Simulation summary

| Crystal | Method | Result |
|---|---|---|
| tetragonal MoO2 (100) with a Mo2C (010) overlayer | r2SCAN+rVV10 | work per unit area to separate the interface into two free surfaces 3.21 J/m2; shortest distance across the interface 1.98 Å; work function difference (film minus the substrate) -1.94 eV |
| perovskite CaSnO3 (010) with a tetragonal PbTiO3 (100) overlayer | r2SCAN+rVV10 | work per unit area to separate the interface into two free surfaces 2.91 J/m2; shortest distance across the interface 1.93 Å; interfacial dipole energy 1.53 eV |
| Li2S (110) with an AlInP2 (112) [zincblende (110)] overlayer | r2SCAN+rVV10 | work per unit area to separate the interface into two free surfaces 1.35 J/m2; shortest distance across the interface 2.37 Å; interfacial dipole energy 1.35 eV |
| Pnnm OsP2(101) on C2/m Ga2O3(100) | r2SCAN+rVV10 | work per unit area to separate the interface into two free surfaces 0.885 J/m2; shortest distance across the interface 1.84 Å; interfacial dipole energy 1.09 eV |
| tetragonal BaTiO3 (100) with a Ca2PI (10-14) overlayer | r2SCAN+rVV10 | work per unit area to separate the interface into two free surfaces 1.08 J/m2; shortest distance across the interface 2.26 Å; interfacial dipole energy 0.154 eV |
| Fm-3m Pt(111) on Pm-3m YPd3(111) | r2SCAN+rVV10 | work per unit area to separate the interface into two free surfaces 3.64 J/m2; shortest distance across the interface 2.60 Å; work function difference (film minus the substrate) 1.72 eV |
| KCl (100) with a BeO (10-10) overlayer | r2SCAN+rVV10 | work per unit area to separate the interface into two free surfaces 0.667 J/m2; shortest distance across the interface 2.46 Å; interfacial dipole energy 1.28 eV |
| HoTe (100) with an YP (100) overlayer | r2SCAN+rVV10 | work per unit area to separate the interface into two free surfaces 0.631 J/m2; shortest distance across the interface 2.72 Å; work function difference (film minus the substrate) 0.723 eV |